Calculated properties

DFT (LDA) predicts that K2O6BrCl [R3m] has a mean electron effective mass of 0.98 m_e.
DFT (r2SCAN) predicts that orthorhombic SnRb₂Br₃I₃ [Fmm2, no. 42] has a mean electron effective mass of 0.33 m_e.